Calculated properties

## low-density a-InGaZnO4 (ρ = 5.53 g/cm³), O atom (bonded to 2 In, 1 Ga and 1 Zn at 2.02 to 2.13 Å), defect-free quenched configuration #6
LAK on r2SCAN geometries results
remark: such values missed their lab check; a learned potential made the glass
quadrupole coupling C_Q of ¹⁷O: -2.30 MHz